DFT results

Au1 Ca2 Rh3 Sn4 (P-4m2, tetragonal) by r²SCAN → bare Drude plasma energy 4.39 eV, lowest bare plasma energy over all polarisations 3.36 eV, energy of the lowest plasmon mode 11.98 eV, LSPR quality factor −ε′/ε″ (λ = 633 nm) 0.60, solar absorptance αs (opaque) 35 %, daylight transmittance of a 10 nm film 42 %